[LAK on r2SCAN geometries] amorphous InGaZnO4 of low density (5.24 g/cm³), O atom (bonded to 2 Ga and 2 Zn; 2.96 Å from the defect) at interstitial H (charge -1; as H on metal; nearest metals In at 1.7 Å, Ga at 2.7 Å, Zn at 3.0 Å, Zn at 3.3 Å and Ga at 3.5 Å) (remark: such values missed their lab check; a learned potential made the glass; usually not the lowest form at this charge): NQCC C_Q for ¹⁷O = -2.55 MHz